Calculated properties

r2SCAN+D3(BJ) gives a neutral Ge antisite on the Ag site (site 3 of 3) in tetragonal SnAg4Sr2Ge3 (P-4m2) (30 atoms/cell) an average DOS within approximately ±0.4 eV of the Fermi level of 0.366 states/eV per atom.